First-principles data

ordered Hf$_{0.5}$Zr$_{0.5}$O$_2$ (space group Pc), Ta$_{\mathrm{i}}$ migration, an ordered alloy, path: the lowest for long-range travel along one line, charge +2 by PBEsol (remark: a rival form or path lies close; the supercell may bias an open shell's anisotropy; not checked against measurements) => slope of the migration barrier with tensile biaxial strain in the (001) plane -58 meV/%, slope of the migration barrier with tensile strain under uniaxial stress along [100] -99 meV/%
Si(100)(2×1) with H–Si–Si–H dimers after replacement of H by F to a coverage of 5.1 × 10¹⁴ atoms/cm², recoil ejection of F from the surface, outermost F atom with 1 F-Si bond to the surface, recoil along the outward surface normal, 1.18 nm² cell, 0 K by r2SCAN+rVV10 on r2SCAN geometries (remark: the same calculation in r2SCAN missed its lab check on differences between elements' cohesive energies) => frozen-atom removal energy (to take neutral F far away with every atom frozen) 5.78 eV
an adatom of Y on free-standing monolayer 1T-SnS2 by HSE06 (remark: depends on the cell's size; not checked against measurements) => binding energy of the free neutral atom to the sheet (positive if bound) 5.57 eV
V-substituted 2H-WS$_2$ (P63/mmc, 4.17% of W replaced, N_V = 7.7×10²⁰ cm⁻³), bulk layered structure, periodically repeated neutral impurities, r2SCAN+rVV10 lattice of the pure host, spin-orbit coupling not included by r2SCAN on r2SCAN+rVV10 geometries (remark: not checked against measurements) => mean energy of the V d level in the conduction band (above the valence band edge) 1.79 eV, bottom of the V d level in the conduction band (above the valence band edge) 1.26 eV, top of the V d level in the conduction band (above the valence band edge) 2.34 eV, filling of the V d level in the conduction band 0.0 %, share on V of the V d level in the conduction band 32 %